Computed values

compound	space group	case	theory	result	experiment
orthorhombic SrCaCdSb2	Cmc21, No. 36	-	r2SCAN+rVV10	bulk modulus 40 GPa	-
Li2Fe5S8	P2	-	r2SCAN+rVV10	mass per unit volume 3.09 g/cm^3; cohesive energy per atom 4.21 eV atom⁻¹	-
Sr2VN3	C2/c	-	DFT-r2SCAN	cell volume per atom 16 A^3/atom	-
cubic Cs2CrSnCl6	Fm-3m, No. 225	-	DFT-PBE	cell volume per atom 30 A^3/atom	-
monoclinic LiV2O5F	Cm, No. 8	-	r2SCAN+U	specific capacity for lithium removal in the first oxidation step 64 mAh/g; Li capacity of the first reduction step 129 mAh/g	-
monoclinic K2FeF5	C2/m, No. 12	-	DFT-r2SCAN	maximum local moment m_max 3.96 μB; magnetisation μ0M 0.00 T; energetic preference for ferromagnetism over the lowest-lying alternative ordering -51 meV per magnetic atom	K2FeF5 (Pna21): ordered moment 3 μB (for Fe, extrapolated to 0 K)
orthorhombic NiVF4	Cmmm, No. 65	start: HSE06	spin-polarised G₀W₀@HSE06	energy of the lowest unoccupied d state relative to the CBM (G0W0 on HSE06) 0.20 eV	-
tetragonal Ba2IrO4	I4/mmm, No. 139	-	DFT-r2SCAN	mass per unit volume 8.19 g/cm^3; signed distance to the hull of all other phases (positive above) 14 meV atom⁻¹; cohesive energy per atom 5.35 eV atom⁻¹; DOS at EF 0.38 per eV per atom	-
Sc4MgAl8	I4/m	-	DFT-r2SCAN	mass per unit volume 2.90 g/cm^3; signed distance to the hull of all other phases (positive above) 162 meV atom⁻¹; cohesive energy per atom 3.91 eV atom⁻¹; DOS at EF 0.55 per eV per atom	-
orthorhombic Ca2SiB7	Pmc21, No. 26	compare: mixture	RPBE	electronic band gap from the Hammer–Hansen–Nørskov (RPBE) functional 0.00 eV	-
monoclinic CaAlSi	C2/m, No. 12	-	DFT-r2SCAN	magnetic moment 0.0 μB/atom	-
orthorhombic SrMnO2	Pnma, No. 62	-	r2SCAN+U	magnetic moment 0.0 μB/atom	-
NiPdGe	P4/nmm	species: S, start: crystal	DFT-PBE	energy released in the reaction with solid sulfur 0.38 eV per S atom; first-step sulfur uptake by weight of starting material 15.7 %	-
rhombohedral Ni4As5Se3	R3, No. 146	-	DFT-r2SCAN	magnetic moment 0.0 μB/atom	-
cubic TiFeCo2	Fm-3m, No. 225	-	DFT-PBE	enthalpy of formation -0.2 eV atom⁻¹	-
cubic Zr6Cd2O	Fm-3m, No. 225	-	DFT-r2SCAN	maximum local moment m_max 0.11 μB; magnetisation μ0M 0.12 T; unsigned degree of spin polarisation at EF 45 %; energetic preference for ferromagnetism over the lowest-lying alternative ordering 4.3 meV per magnetic atom	-